| Compound | Space group | Functional | Result |
|---|---|---|---|
| InAsTe3 | P21/c | r2SCAN+rVV10 | density ρ 5.68 g cm⁻³; energy relative to competing phases 95 meV atom⁻¹; crystal binding energy relative to isolated atoms 2.77 eV atom⁻¹ |
| SnBiSe2Br | Pnma | r2SCAN+rVV10 | elastic shear modulus 11 GPa; E 28 GPa |
| Sn3Hf5C | P63/mcm | r2SCAN | compression modulus 130 GPa |
| Ga3IrY | Pm-3m | r2SCAN | density ρ 9.37 g cm⁻³; energy relative to competing phases 42 meV atom⁻¹; crystal binding energy relative to isolated atoms 4.69 eV atom⁻¹; Fermi-level density of states 0.40 per eV per atom |